First-principles data

Within binary-encounter-Bethe (BEB) theory on G0W0 levels//ωB97X-D3(BJ), gaseous MoO2F2 (name: difluorodioxomolybdenum) (remark: not checked against measurements) is found to have a total electron-impact ionization cross section Q_ion(15 eV) of 0.242 Å², a total electron-impact ionization cross section Q_ion(20 eV) of 1.73 Å², a total electron-impact ionization cross section Q_ion(30 eV) of 4.49 Å², a total electron-impact ionization cross section Q_ion(50 eV) of 7.37 Å², a total electron-impact ionization cross section Q_ion(70 eV) of 8.58 Å² and a total electron-impact ionization cross section Q_ion(100 eV) of 9.09 Å².